Simulation summary

formula  symmetry  case  functional  E_vac − E_VBM [eV]
Ag2BrI  R3m  (11-20) surface, 6.7 Å film  GGA-PBEsol  5.75
trigonal AlAsGa2Sb2  P3m1, No. 156  (11-20)-oriented surface, film thickness 4.2 Å  r²SCAN  5.30